Formula & Space group & Method & Remark & Mixing energy relative to Ti$_{3}$Ni$_{2}$Zn and Hf$_{3}$Ni$_{2}$Zn in the P4/mmm structure [meV/atom] \\
\hline
Hf-Ti-Ni-Zn compound Hf$_{3}$Ti$_{3}$Ni$_{4}$Zn$_{2}$ & I4/mmm & GAM & doubtful: it includes the strain energy of another functional's geometry & 15.43 \\